Simulation summary

When ordered Sr₀.₈₇₅Ca₀.₁₂₅Ta₂O₆ (Cm, monoclinic) is calculated with r²SCANh, the calculated band-gap energy is 4.76 eV.
We ran r²SCANh on PbCu₁₆Si₇Se₁₆S₈ (Pm, monoclinic) and found that its magnetization M is 0.00 μB per atom.
We ran DFT-r2SCAN on the (211) surface of Nd3Se4 (I-43d) (remark: on the first side of (211), next to Nd) and found that its H₂ dissociation barrier relative to the adsorbed molecule at the r2SCAN level is 0.14 eV, its adsorption energy ΔE_ads of H₂ dissociated into neighboring fragments, calculated with r2SCAN is -1.32 eV and its r²SCAN transition state energy for dissociative chemisorption of H₂ is -0.02 eV.
We ran DFT-r2SCAN on CuHg₂BSe₄ (I-42m, tetragonal) and found that its density is 7.25 g cm⁻³, its signed distance to the hull of all other phases (positive above) is 77 meV atom⁻¹ and its cohesive energy of the solid is 2.80 eV atom⁻¹.
We ran optB86b-vdW on NbTeSe (R3m, rhombohedral) and found that its energy barrier for interlayer sliding is 2.41 meV/Å² and its barrier height for layer gliding (at the higher-barrier gap where there are two) is 2.41 meV/Å².
We ran DFT-r2SCAN on TaNb6Sb (Pm-3) and found that its average vacancy-set energy is 3.35 eV.
We ran DFT-r2SCAN on ordered Mg₀.₅Hg₀.₂₅Cd₀.₂₅S (I-42m, tetragonal) and found that its hydrogenic donor ionization energy E_D is 39.3 meV, its a_B* of a hydrogen-like donor is 19.7 Å and its static permittivity ε_s in the screened Coulomb potential of a point charge is 9.3.
We ran r²SCAN+rVV10 on NaZn₂GaSe₄ (I-4, tetragonal) and found that its cell volume per atom is 24.3 Å³ per atom.